PbAu$_2$F$_8$ (space group I422, no. 97) / DFT (r2SCAN) / basal-plane hole effective mass 6.7 m_e / hole effective mass along [001] 1.0 m_e
FePSe (space group P21/c) / DFT (r2SCAN) / shear elastic modulus 126 GPa / Young's modulus 293 GPa / Poisson's ratio 0.17 / volumetric mass density 6.31 g/cm3 / bulk modulus under hydrostatic loading 146 GPa / elastic anisotropy (universal index) 0.24 [measured: density = 6.2 g/cm³ (arsenopyrite type, 298 K, X-ray density)]